First-principles data

LiZn2CoMn2O8 in C2221
functional: r2SCAN+U
formation energy: -1.8 eV per atom

MgSc6VN8 in Fm-3m
functional: r2SCAN
formation energy: -1.9 eV per atom

YPSe3 in P-1
functional: r2SCAN+rVV10
formation energy: -1.1 eV per atom

CoFeMgSc3 in R3m, non-spin-polarized
functional: r2SCAN
formation energy: 0.2 eV per atom

WSnSr2O6 in P-3
functional: r2SCAN
formation energy: -2.6 eV per atom

Cu3GaO6 in P-3m1
functional: r2SCAN
formation energy: -0.9 eV per atom

Ga4FeNaO8 in Cm
functional: r2SCAN+U
formation energy: -2.1 eV per atom

Sr5GeAs2 in Pnma
functional: r2SCAN
formation energy: -1.1 eV per atom